Simulation summary

| Crystal | Space group | Functional | Remark | E$_{mix}$ (ref. TiCoSi and TiRuSi, both P$\bar{6}$2m) [meV atom⁻¹] |
|---|---|---|---|---|
| orthorhombic Ru$_2$CoTi$_3$Si$_3$ | Amm2, orthorhombic | DFT-r2SCAN | doubtful: the cell and its end members may not have kept one structure | 9.070 |